First-principles data

Calculations on a 2-atom Pt cluster on monolayer 1T-PtSe2 (unreacted with the surface) with rev-vdW-DF2 (remark: the same calculation in r2SCAN+rVV10 missed its lab check; rests on an intact structure that is metastable against reacting with the surface) yield an E(heaped or upright) − E(flat-lying) of 1.03 eV. With RPBE, we obtain for a 3-atom antimony cluster adsorbed on θ-TaN(0001) whose next N sites are all filled by NH (unreacted with the surface) (remark: the same calculation in r2SCAN+rVV10 missed its lab check; an idealized termination) an E(heaped or upright) − E(flat-lying) of 0.01 eV. With r²SCAN+rVV10, we obtain for a 3-atom Ru cluster on α-cristobalite SiO2(101) with 2.4 OSiMe3 and 2.4 OH per nm² (unreacted with the surface) (remark: this method missed its lab check; may include a change of the surface itself; an atom lies within the surface; rests on an intact structure that is metastable against reacting with the surface; the flat form isn't level) an E(heaped or upright) − E(flat-lying) of -0.02 eV. With DFT-PBEsol, we obtain for a 4-atom Rh cluster on hydroxylated monoclinic HfO2(-111), with 2.3 terminal OH and 2.3 bridging OH per nm² (unreacted with the surface) (remark: the same calculation in r2SCAN+rVV10 missed its lab check; rests on an intact structure that is metastable against reacting with the surface; the flat form isn't level) an E(heaped or upright) − E(flat-lying) of -1.03 eV.